Compound; Space group; System; Functional; Remark; Result
CoCuIn₂; P4/mmm, tetragonal; neutral indium on the copper site (In_Cu), 32-atom cell; r2SCAN meta-GGA; doubtful: the result may have an error that comes from the set-up or the analysis; mean outward NN displacement Δr around the defect 0.059 Å
Hf6N2O; P-31m; neutral Hf vacancy, 27-atom cell; r2SCAN meta-GGA; -; "mean outward NN displacement Δr around the defect 0.057 Å; greatest distance moved by any host atom 0.115 Å"